Calculated properties

Compound	Symmetry	Theory	Largest longitudinal e [C/m²]	Largest longitudinal d [pC/N]	Largest shear d [pC/N]	Size of hydrostatic d [pC/N]	Largest longitudinal g [mV m/N]	Largest thickness coupling k2 [%]
Al1 Bi1 Pt2 Zr2	I-42d	r²SCAN	0.04	0.3	1.0	0.0	1.5	0.0
Cd2TeSe	I-42d	r2SCAN+rVV10 and r2SCAN	0.17	4.1	7.3	0.0	44.4	0.4